Simulation summary

Crystal & Case & Functional & Remark & Result \\
\hline
gaseous Cu(acac)(CNMe) & CNMe: methyl isocyanide, acac: acetylacetonato & PBE0-D3(BJ) & - & Cu-O bond distance, center to ligand 1.949 Å; Cu-C bond distance, center to ligand 1.789 Å; partial charge on the central Cu from IAO population analysis 0.79 e; q$_{Bader}$(Cu), central atom 0.74 e \\
gaseous Cu(OH)⁻ & doublet, anion of: hydroxocopper & ωB97X-D3(BJ) & - & Cu–O distance 1.879 Å \\
gas-phase ligand exchange Cu(dmap)2 + SiH2Cl2 → Cu(dmap)Cl + SiH2ClOCH(CH2N(CH3)2)(CH3) & dmap: 1-dimethylamino-2-propoxide & ωB97X-D3(BJ) & - & R_Cu–O (reacting bond in reactant 1) 1.88 Å; Cu–O Mayer bond order in the first reactant (reacting bond) 1.17; Hirshfeld atomic charge on copper in reactant 1 0.57 e; reacting Si-Cl bond distance in reactant 2 2.04 Å; Mayer bond order (MBO) of the reactive Si–Cl bond in the second reactant 1.18; silicon partial charge in reactant 2 (Hirshfeld scheme) 0.35 e \\
the transition state of the gas-phase ligand exchange Cu(acac)2 + AlH(CH3)2 → CuH(acac) + Al(acac)(CH3)2 & doublet path, step 1 of 2; acac: acetylacetonate & ωB97X-D3(BJ) & - & distance between the Cu and O atoms whose bond is broken in the reaction 1.97 Å; Mayer bond index of the Cu-O bond that the reaction cleaves 0.75; distance between the Al and H atoms whose bond is broken in the reaction 1.67 Å; Mayer bond index of the Al-H bond that the reaction cleaves 0.66; r(Cu–H) for the bond made in the reaction 1.88 Å; Mayer bond order of the Cu–H bond formed in the reaction 0.32 \\
reactant complex of the gas-phase ligand exchange Cu(P(CH3)3)(acac) + AlH3 → CuH(P(CH3)3) + AlH2(acac) & singlet; acac: acetylacetonate & ωB97X-D3(BJ) & - & distance between the Cu and O atoms whose bond is broken in the reaction 1.99 Å; Mayer bond index of the Cu-O bond that the reaction cleaves 0.62; distance between the Al and H atoms whose bond is broken in the reaction 1.62 Å; Mayer bond index of the Al-H bond that the reaction cleaves 0.88; r(Cu–H) for the bond made in the reaction 2.80 Å; Mayer bond order of the Cu–H bond formed in the reaction 0.02 \\
gaseous Cu(OH)2⁻ & singlet, anion of: dihydroxocopper & ωB97X-D3(BJ) & - & Cu–O distance (center to ligand) 1.844 Å; θ(O–Cu–O) 177 degrees \\
gas-phase ligand exchange Cu(acac)2 + SiH2Cl2 → CuH(acac) + SiHCl2OC(CH3)(CHC(CH3)(O)) & acac: acetylacetonate & ωB97X-D3(BJ) & - & R_Cu–O (reacting bond in reactant 1) 1.92 Å; Cu–O Mayer bond order in the first reactant (reacting bond) 1.16; Hirshfeld atomic charge on copper in reactant 1 0.65 e; reacting Si-H bond distance in reactant 2 1.47 Å; Mayer bond order (MBO) of the reactive Si–H bond in the second reactant 0.94; silicon partial charge in reactant 2 (Hirshfeld scheme) 0.35 e \\
the reactant complex of the gas-phase protolysis Cu(acac)2 + CH3OH → Cu(CH3O)(acac) + Hacac & doublet; Hacac: acetylacetone (enol), acac: acetylacetonate & ωB97X-D3(BJ) & - & distance between the Cu and O atoms whose bond is broken in the reaction 1.93 Å; Mayer bond index of the Cu-O bond that the reaction cleaves 1.14; distance between the H and O atoms whose bond is broken in the reaction 0.97 Å; Mayer bond index of the H-O bond that the reaction cleaves 0.96; r(Cu–O) for the bond made in the reaction 2.41 Å; Mayer bond order of the Cu–O bond formed in the reaction 0.12 \\
gaseous Cu(OH) & name: hydroxocopper & ωB97X-D3(BJ) & - & Cu–O distance 1.791 Å \\
the transition state of the gas-phase silylation Cu(acac)2 + SiH4 → Cu(SiH3)(acac) + Hacac & doublet path; Hacac: acetylacetone (enol), acac: acetylacetonate & ωB97X-D3(BJ) & - & breaking copper–oxygen bond distance 1.94 Å; Mayer bond order (MBO) of the Cu–O bond being broken 0.58; breaking hydrogen–silicon bond distance 1.81 Å; Mayer bond order (MBO) of the H–Si bond being broken 0.37; length of the developing copper–silicon bond 2.47 Å; BO_Mayer(Cu–Si) of the forming bond 0.59 \\
gaseous Cu(acac)(C2Me2) & C2Me2: 2-butyne, acac: acetylacetonato & PBE0-D3(BJ) & - & Cu-O bond distance, center to ligand 1.925 Å; Cu-C bond distance, center to ligand 1.927 Å; partial charge on the central Cu from IAO population analysis 0.93 e; q$_{Bader}$(Cu), central atom 0.76 e \\
gas-phase protolysis CuCl + CH3CH(CH3)OH → Cu(CH3CH(CH3)O) + HCl & - & ωB97X-D3(BJ) & - & length of the new copper–oxygen bond in the first reaction product 1.80 Å; Mayer bond order of the new Cu-O bond in the first product 0.83; Hirshfeld atomic charge of copper in product 1 0.41 e; H-Cl bond length in the second product (bond formed by the reaction) 1.28 Å; MBO of the newly formed H–Cl bond in product 2 0.99 \\
gaseous Cu(acac)⁺ & doublet, cation of: (acetylacetonato)copper & ωB97X-D3(BJ) & - & Cu–O distance (center to ligand) 1.807 Å; θ(O–Cu–O) 103 degrees \\
gaseous Cu(OiPr) & - & PBE0-D3(BJ) & - & Cu-O bond distance, center to ligand 1.774 Å; partial charge on the central Cu from IAO population analysis 0.58 e; q$_{Bader}$(Cu), central atom 0.55 e \\
gaseous Cu(OAc)2 & - & PBE0-D3(BJ) & - & Cu-O bond distance, center to ligand 1.962 Å; partial charge on the central Cu from IAO population analysis 1.23 e; q$_{Bader}$(Cu), central atom 1.21 e \\
intermediate of the gas-phase ligand exchange Cu(hfac)(vtms) + AlH3 → CuH(vtms) + AlH2(hfac) & singlet, with both the old and the new bonds; hfac: hexafluoroacetylacetonate, vtms: vinyltrimethylsilane, SiC5H12 & ωB97X-D3(BJ) & - & distance between the Cu and O atoms whose bond is broken in the reaction 2.38 Å; Mayer bond index of the Cu-O bond that the reaction cleaves 0.07; distance between the Al and H atoms whose bond is broken in the reaction 1.70 Å; Mayer bond index of the Al-H bond that the reaction cleaves 0.62; r(Cu–H) for the bond made in the reaction 1.72 Å; Mayer bond order of the Cu–H bond formed in the reaction 0.32 \\
gaseous Cu(dmamp)2 & dmamp: 1-dimethylamino-2-methyl-2-propoxo & PBE0-D3(BJ) & - & Cu-O bond distance, center to ligand 1.861 Å; Cu-N bond distance, center to ligand 2.065 Å; partial charge on the central Cu from IAO population analysis 1.17 e; q$_{Bader}$(Cu), central atom 1.10 e \\
gaseous Cu(OMe)2⁺ & triplet, cation of: dimethoxocopper & ωB97X-D3(BJ) & a ground state's spin is unsure & Cu–O distance (center to ligand) 1.823 Å; θ(O–Cu–O) 178 degrees \\
gas-phase ligand exchange Cu(acac)2 + SiH2Cl2 → Cu(acac)Cl + SiH2ClOC(CH3)(CHC(CH3)(O)) & acac: acetylacetonate & ωB97X-D3(BJ) & - & R_Cu–O (reacting bond in reactant 1) 1.92 Å; Cu–O Mayer bond order in the first reactant (reacting bond) 1.16; Hirshfeld atomic charge on copper in reactant 1 0.65 e; reacting Si-Cl bond distance in reactant 2 2.04 Å; Mayer bond order (MBO) of the reactive Si–Cl bond in the second reactant 1.18; silicon partial charge in reactant 2 (Hirshfeld scheme) 0.35 e \\
gaseous Cu(OAc)⁺ & doublet, cation of: (acetato)copper & ωB97X-D3(BJ) & - & Cu–O distance (center to ligand) 1.916 Å; θ(O–Cu–O) 67 degrees \\
gaseous Cu(P(CH3)3)(acac) & acac: acetylacetonate & PBE0-D3(BJ) & - & Cu–O distance, centre to ligand 1.961 Å; Cu–P distance, centre to ligand 2.122 Å; q(Cu) from IAO population analysis, central atom 0.63 e; QTAIM charge on the central Cu atom 0.54 e \\
gas-phase protolysis Cu(dmap)2 + HCl → Cu(dmap)Cl + Hdmap & Hdmap: 1-dimethylamino-2-propanol, dmap: 1-dimethylamino-2-propoxide & ωB97X-D3(BJ) & - & R_Cu–O (reacting bond in reactant 1) 1.88 Å; Cu–O Mayer bond order in the first reactant (reacting bond) 1.17; Hirshfeld atomic charge on copper in reactant 1 0.57 e; reacting H-Cl bond distance in reactant 2 1.28 Å; Mayer bond order (MBO) of the reactive H–Cl bond in the second reactant 0.99 \\
the reactant complex of the gas-phase protolysis Cu(acac)2 + HCl → Cu(acac)Cl + Hacac & doublet; Hacac: acetylacetone (enol), acac: acetylacetonate & ωB97X-D3(BJ) & - & distance between the Cu and O atoms whose bond is broken in the reaction 1.92 Å; Mayer bond index of the Cu-O bond that the reaction cleaves 1.10; distance between the H and Cl atoms whose bond is broken in the reaction 1.30 Å; Mayer bond index of the H-Cl bond that the reaction cleaves 0.93; r(Cu–Cl) for the bond made in the reaction 4.42 Å; Mayer bond order of the Cu–Cl bond formed in the reaction 0.00 \\
reactant complex of the gas-phase ligand exchange Cu(acac)2 + AlCl3 → Cu(acac)Cl + Al(acac)Cl2 & doublet; acac: acetylacetonate & ωB97X-D3(BJ) & - & distance between the Cu and O atoms whose bond is broken in the reaction 1.97 Å; Mayer bond index of the Cu-O bond that the reaction cleaves 0.85; distance between the Al and Cl atoms whose bond is broken in the reaction 2.14 Å; Mayer bond index of the Al-Cl bond that the reaction cleaves 1.02; r(Cu–Cl) for the bond made in the reaction 2.76 Å; Mayer bond order of the Cu–Cl bond formed in the reaction 0.17 \\